Compound; Space group; System; Functional; Remark; Result
Na3AsSe3; P213, #198; +2.4% (001) biaxial strain, out-of-plane dimension fixed; DFT (LDA); doubtful: the k-points may have missed a band edge, or a crossing of bands; electron effective mass 2.31 m0
ordered Ge0.5Sn0.5O2; P21/c, #14; +1.6% isotropic strain within the (001) plane; DFT-PBE; -; "longest Sn–X distance (X = first-shell neighbor) 2.103 Å; strain perpendicular to the (001) plane -1.062 %"
LaMn2C; P6222; -; DFT-PBE; -; enthalpy of formation 0.2 eV atom⁻¹
half-Heusler SnPtTi; -; -; DFT-PBE; -; calculated smallest valence-to-conduction band gap at the same k-point 1.438 eV